- NbSi7C3Ge5 (space group R3m): PET-MAD-S 1.6 (machine-learned potential) heat of formation 0.3 eV/atom
- GaPtHf4 (space group I422): r²SCAN heat of formation -0.6 eV/atom
- NbY6O12 (space group R-3): r²SCAN heat of formation -3.7 eV/atom
- InSb3Se2Te4 (space group Imm2): HSE06 (remark: doubtful: it includes the strain energy of another functional's geometry) heat of formation 0.0 eV/atom
- AlPb4Ca5 (space group P4/mmm): r²SCAN heat of formation -0.6 eV/atom
- Rh4PdNi (space group Amm2): MACE-MPA-0 (machine-learned potential) heat of formation 0.1 eV/atom
- AgYSi (space group P-62m): PBEsol heat of formation -0.7 eV/atom
- Au2GeO3 (space group Imm2): r2SCAN+D3(BJ)-ATM (remark: doubtful: it includes the strain energy of another functional's geometry) heat of formation -0.6 eV/atom
- ZnMg3Cu4Ag (space group Fmm2): PET-MAD-S 1.6 (machine-learned potential) heat of formation 0.0 eV/atom
- Ti2Cl3Br3 (space group Amm2): rev-vdW-DF2 heat of formation -1.7 eV/atom
- Al2CrNb3Si2 (space group P3m1): r²SCAN heat of formation 0.0 eV/atom
- In7N3Sb2As2 (space group P1): PET-MAD-S 1.6 (machine-learned potential) heat of formation -0.1 eV/atom
- Rh2CrAg (space group P4/mmm): r2SCAN-L heat of formation 0.1 eV/atom
- Co2Ni3 (space group C2/m): AM05 (remark: doubtful: it includes the strain energy of another functional's geometry) heat of formation 0.0 eV/atom
- SbSeO (space group I4/mmm): HSE06 (remark: doubtful: it includes the strain energy of another functional's geometry) heat of formation -0.6 eV/atom
- InV2Hf (space group P4/mmm): OFR2 (remark: not the ground state; doubtful) heat of formation 0.1 eV/atom
- SnPbCu2SeTe3 (space group Ama2): PBEsol heat of formation -0.1 eV/atom
- Ga2Au3 (space group P-3m1): RPA@r2SCAN heat of formation -0.1 eV/atom
- WUB4 (space group Cmmm): SevenNet-l3i5 (machine-learned potential) heat of formation -0.5 eV/atom
- CoFe7 (space group I4/mmm): HSE06 (remark: doubtful: it includes the strain energy of another functional's geometry) heat of formation 0.0 eV/atom
- Y2Ba2O5 (space group P4/mmm): r²SCAN heat of formation -3.4 eV/atom
- Ti2ScLiO6 (space group R3): vdW-DF-C09 (remark: doubtful: it includes the strain energy of another functional's geometry) heat of formation -3.4 eV/atom
- Ga3As2Sb (space group P31m): r²SCAN heat of formation -0.3 eV/atom
- GaFe4Ti3 (space group P4/mmm): BLYP (remark: doubtful: it includes the strain energy of another functional's geometry) heat of formation -0.3 eV/atom